reaction AlH(CH₃)₂* → AlH(CH₃)* + CH₃* on Al/Ir-terminated IrAl(110) precovered with 9.8 F per nm², 1.02 nm² cell / r²SCAN+rVV10//rev-vdW-DF2 (remark: the same calculation in rev-vdW-DF2 missed its lab check on clean surfaces' barriers; the surface itself rearranges; the layer rearranges into a higher form than its reference, and a lower one may exist; an adsorbed state may be short-lived; it may split as it lands; the layer has a lower arrangement that the search missed; the saddle has no imaginary mode on a rigid slab; the search may have missed a lower arrangement of the layer; may include a further rebuilding of the surface) / Ea from the adsorbed reactant: 0.25 eV
Ni adatom on Ir(110) / transition-state theory on PBEsol (remark: the same calculation in r2SCAN+rVV10 missed its lab check on barriers) / hopping rate per path in the easiest direction at 25 °C: 0.36 s⁻¹ / hopping rate per path in the easiest direction at 100 °C: 130 s⁻¹ / hopping rate per path in the easiest direction at 250 °C: 110000 s⁻¹ / hopping rate per path in the easiest direction at 400 °C: 4.4e+06 s⁻¹
ferroelectric orthorhombic hafnium dioxide, Zr_{Hf}–Y_{Hf}, charge 0, spin 1/2, about C1 symmetry, nucleus: O with 3 Hf at 2.05 to 2.15 Å, 2.7 Å from the atom with the most spin / DD-PBE0 on HSE06 geometries (remark: the electron may be partly the host's own) / isotropic ¹⁷O hyperfine constant A_iso: -5.24 MHz / anisotropic ¹⁷O hyperfine coupling constant b (A∥ = a + 2b): -6.91 MHz / eQV_zz/h at the ¹⁷O nucleus: 1.06 MHz / ∫(ρ↑ − ρ↓) dV over the atom's Voronoi cell: 0.039 electrons
diamond(111):H with one H bonded to every top-layer C, Si atom (in C3H9Si; bonded to 3 C, and to C of the surface) of the adsorbed product of the step C-H* + SiMe3(NMe2) → C-SiMe3* + HNMe2, coverage 1.14 per nm² / HSE06 ΔSCF on r²SCAN+rVV10 geometries (remark: not checked against measurements; the product may have lower forms) / Si 2p3/2 XPS chemical shift vs. Si bonded to N and 3 C in gas-phase DMATMS: -1.37 eV
HfSiO4 (space group I41/amd), Ni on Hf's site, charge 0, spin 1, about C1 symmetry, nucleus: Si with 4 O at 1.61 to 1.64 Å, 3.58 Å from the atom with the most spin / PBEsol on HSE06 geometries / ∫(ρ↑ − ρ↓) dV over the atom's Voronoi cell: 0.005 electrons
bare amorphous Al2O3, reaction AlCl3* + pyridine(g) → AlCl3(py)* (py = pyridine) at a top Al atom (originally bonded to 3 O), 1.11 nm² cell / ωB97M-V//r²SCAN+rVV10 (remark: not checked against measurements; a state may be metastable; one patch of a glass that a learned potential made) / ligand-uptake reaction energy: -1.17 eV
SiO₂/Si₃N₄ interface, interstitial O (charge +1; spin moment 1 μB; 0.6 Å into the amorphous Si3N4 from the interface; nearest its centre are O at 0.0 Å, Si at 1.6 Å and Si at 1.6 Å) in a stack / PBEsol on HSE06 geometries (remark: atoms' shifts narrowly missed their lab check; one small model of the interface) / initial-state N 1s XPS shift produced by the defect at a single atomic site 3.0 Å from its center: 0.70 eV / initial-state O 1s XPS shift produced by the defect at a single atomic site 3.3 Å from its center: 0.24 eV / initial-state Si 2p XPS shift produced by the defect at a single atomic site 3.3 Å from its center: 0.61 eV / initial-state N 1s XPS shift produced by the defect at a single atomic site 3.4 Å from its center: 2.89 eV / initial-state N 1s XPS shift produced by the defect at a single atomic site 3.6 Å from its center: 0.87 eV / initial-state Si 2p XPS shift produced by the defect at a single atomic site 3.6 Å from its center: 0.56 eV
Si(110):H (1 H per top Si), etch step (*Si)(*SiH)2Si• + COF2(g) → (*Si)(*SiH)2SiF + COF(g) (the dangling bond taking F from COF2), 1.25 nm² cell / r²SCAN+rVV10 (remark: not checked against measurements) / adsorption energy ΔE_ads of the unreacted species (more negative = more strongly bound): -0.20 eV / overall reaction energy (isolated reactants to isolated products): -0.51 eV / reaction energy before product desorption (relative to isolated reactants): -0.70 eV / energy required to desorb the volatile reaction product: 0.19 eV